Simulation summary

a free-standing (101) film of 5 cation layers cut from tetragonal (P42/nmc) HfO2, indexed on a 3.6 × 3.6 × 5.2 Å cell, with 4 × (O replaced by 2 F) on each face per 45 Å² cell by PBEsol on r2SCAN+rVV10 geometries (remark: not checked against measurements) → relative energy of the parent bulk polymorph, referenced to bulk monoclinic P21/c 134.8 meV per cation
unsupported 2-cation-layer ZrO2 (110) slab cleaved from the tetragonal P42/nmc phase, indexed on a 3.6 × 3.6 × 5.2 Å cell, with 2 × (O replaced by 2 F) on each face per 26 Å² cell by HSE06 on r2SCAN+rVV10 geometries (remark: not checked against measurements) → relative energy of the parent bulk polymorph, referenced to bulk monoclinic P21/c 95.3 meV per cation
freestanding (101)-oriented nonpolar Pbcn Hf0.5Zr0.5O2 thin film with a thickness of 5 cation layers, indexed on a 4.9 × 5.7 × 5.2 Å cell, Hf and Zr in alternate planes, bare by one-shot HSE06 on r2SCAN+rVV10 orbitals and geometries (remark: not checked against measurements) → relative energy of the parent bulk polymorph, referenced to bulk monoclinic P21/c 82.2 meV per cation